compound, symmetry, method, remark, GeTe–SnTe mixing energy (P3m1 endmembers as reference) [meV per atom]
SnGeTe₂, "Pm, monoclinic", PET-MAD-S 1.6 (machine-learned potential), doubtful: it includes the strain energy of another functional's geometry, 7.972
Sn₃GeTe₄, "P3m1, trigonal", HSE06 hybrid DFT, doubtful: it includes the strain energy of another functional's geometry, 5.005